[TM] Pd₂Co₃ in P6₃/mmc, substitutional In impurity at the Pd site, 6.25% In-doped: mean density of states in a window of roughly ±0.4 eV centred on EF = 0.878 states/eV per atom, near-EF spin polarization = -63.79 %, total spin magnetic moment of the cell = 48.38 μB, maximum local spin moment = 1.997 μB
[r²SCAN+SOC] In₈Te₃Se₂S₃ in Cm, neutral Te vacancy defect (site 1 of 3), simulation box of 48 atoms: mean density of states in a window of roughly ±0.4 eV centred on EF = 0.292 states/eV per atom
[PBEsol] Ir₃FeLa₂P₄ in P4̄m2: mean density of states in a window of roughly ±0.4 eV centred on EF = 0.540 states/eV per atom
[SG4] Bi₃Y₄PS₄ in I4̄2m (remark: doubtful): mean density of states in a window of roughly ±0.4 eV centred on EF = 0.099 states/eV per atom, energy of mixing ΔE_mix (reference states: YBiS and YPS, both in space group P4/nmm) = 15.48 meV per atom
[r2SCAN] Nb₂TaV₃C₆ in P1̄: mean density of states in a window of roughly ±0.4 eV centred on EF = 0.430 states/eV per atom
[TM] Ga12Al4AsN13P2 in P3m1, far pair: mean density of states in a window of roughly ±0.4 eV centred on EF = 0.038 states/eV per atom
[HSE06] NiLa₅Te₂ in Pbam: mean density of states in a window of roughly ±0.4 eV centred on EF = 0.929 states/eV per atom
[HSE06] NiAl₈MoTiTa in P3m1: mean density of states in a window of roughly ±0.4 eV centred on EF = 0.253 states/eV per atom
[PBEsol] MoTiBa₂O₆ in I4/mmm, neutral O vacancy defect, simulation box of 30 atoms: mean density of states in a window of roughly ±0.4 eV centred on EF = 0.415 states/eV per atom
[r2SCAN] Cd₂Zn₂Pd₄Pt₃NiSc₄ in Fmm2: mean density of states in a window of roughly ±0.4 eV centred on EF = 0.449 states/eV per atom, energy of mixing ΔE_mix (reference states: Sc₂Pt₂Pd₂ZnCd and Sc₂Ni₂Pd₂ZnCd, both in space group P4̄m2) = 3.702 meV per atom
[r²SCAN+rVV10] Ni₂Pt₇ in P3̄1m, substitutional Co impurity at the Ni site, 1 out of 6: mean density of states in a window of roughly ±0.4 eV centred on EF = 0.890 states/eV per atom, near-EF spin polarization = -27.89 %, total spin magnetic moment of the cell = 13.87 μB, maximum local spin moment = 2.301 μB
[LDA] Ni₂MgP₂ in I4/mmm: mean density of states in a window of roughly ±0.4 eV centred on EF = 0.433 states/eV per atom
[HSE06] W₅V₄ in I4/mmm, neutral vanadium-on-W antisite defect (14-fold site), simulation box of 27 atoms: mean density of states in a window of roughly ±0.4 eV centred on EF = 0.749 states/eV per atom
[r2SCAN] CuPS in Pnma, substitutional Se impurity at the P site, 1 out of 8: mean density of states in a window of roughly ±0.4 eV centred on EF = 0.157 states/eV per atom
[r2SCAN] ZnCu₃Ca₂Ge₄ in P4̄m2, neutral Ge-on-Cu antisite defect (5-fold site), simulation box of 30 atoms: mean density of states in a window of roughly ±0.4 eV centred on EF = 0.287 states/eV per atom
[BEEF-vdW] 2H-NbS₂, substitutional Ge impurity at the S site, 1 out of 16: mean density of states in a window of roughly ±0.4 eV centred on EF = 0.580 states/eV per atom
[PBEsol] V₅S₈ in C2/m, substitutional Ga impurity at the S site (site 2 of 3), 3.12% Ga-doped: mean density of states in a window of roughly ±0.4 eV centred on EF = 0.656 states/eV per atom, near-EF spin polarization = 14.71 %, total spin magnetic moment of the cell = 5.169 μB, maximum local spin moment = 1.434 μB
[PBEsol] YbCu4Al8 in Immm, neutral Cu-on-Al antisite (14-fold site), 26-atom cell (remark: doubtful: it relaxed to a cell whose proportions differ from the given one's by over 8%): mean density of states in a window of roughly ±0.4 eV centred on EF = 0.677 states/eV per atom
[BEEF-vdW] Al₅PtMg in P4/mmm, substitutional Pb impurity at the Al site (11-fold site), 1 out of 20: mean density of states in a window of roughly ±0.4 eV centred on EF = 0.340 states/eV per atom
[r2SCAN] Sc4InBiO in P21/m, neutral O vacancy, 28-atom cell: mean density of states in a window of roughly ±0.4 eV centred on EF = 0.852 states/eV per atom
[r²SCAN+SOC] Ba2CuO3 in Immm, Be substituting for Cu, 1 in 5 (remark: doubtful: a missing or small moment may come from starting with too little spin, or none): mean density of states in a window of roughly ±0.4 eV centred on EF = 0.061 states/eV per atom
[HISS] GaTa₂Hf₂Si in C2: mean density of states in a window of roughly ±0.4 eV centred on EF = 0.369 states/eV per atom
[SG4] La2Zn4Al3Si in P-4m2, neutral Si-on-Zn antisite (site 2 of 3), 40-atom cell: mean density of states in a window of roughly ±0.4 eV centred on EF = 0.287 states/eV per atom
[r²SCAN+D3(BJ)] ZnAgPd₂ in P4/mmm, neutral Ag vacancy defect, simulation box of 32 atoms: mean density of states in a window of roughly ±0.4 eV centred on EF = 0.236 states/eV per atom